In4As3N in P-43m by DFT (PBE) => volume 25 A^3/atom
GaInLu₂O₆ in P3̄m1, trigonal by DFT (PBE) => volume 14 A^3/atom
Cd₅Hg₃Te₈ in Pm, monoclinic, Pm ordering, 54% unlike pairs by Stillinger-Weber (force field) => relative energy vs. the Pm ordering with 33% heteroatomic pairs -0.011 meV atom⁻¹
AlLaS₃ in I4̄m2, tetragonal by PBE+D3(BJ) (remark: without LO-TO splitting) => ω_max(Γ) 416 1/cm
Sn in Pm-3m by r2SCAN meta-GGA => incompressibility 54 GPa [measured: Sn (I41/amd): bulk modulus = 55 GPa (298 K)]
YIn2N3 in P-3m1, on the lattice of YSc2N3 by DFT (PBE) (remark: doubtful) => total (electronic + ionic) dielectric constant 31
Ge₂Sb₂Te₅ in P1, triclinic, P1 ordering, 50% unlike pairs by PET-OMAD-S (machine-learned potential) => ΔEf -0.1 eV per atom [measured: Ge2Sb2Te5 (layered tetradymite-like, P-3m1): formation enthalpy = -96.16 kJ/mol (298 K, silver-saturated, extrapolated from 455-505 K, EMF of galvanic cells)]
CdHgSe2 in P3m1, on the lattice of CdHgS2 by Stillinger-Weber (force field) => second-order elastic constant C44 23.83 GPa, isotropic Poisson ratio (VRH) 0.337, vL (polycrystal) 3.701 km/s, isotropic aggregate VS 1.836 km/s, elastic-constant Debye temperature TD 209.8 K